We ran DFT-r2SCAN on H at the Σ5 symmetric tilt grain boundary on the (310) plane with [001] tilt axis in fcc Au (ground-state interstitial site, Γ = 1/0.54 atoms/nm²) (remark: this method missed its lab check) and found that its ΔE_seg from a bulk Au interstitial site (negative = attractive) is -0.38 eV.